DFT results

orthorhombic ordered Cu3Ag2Zn0.5Cd0.5 (No. 38) | MACE-MPA-0 (machine-learned potential) (remark: doubtful: the cell and its end members may not have kept one structure) | ΔH_mix relative to Cu3Ag2Zn (Cmmm) and Cu3Ag2Cd (Cmmm) 6.400 meV atom⁻¹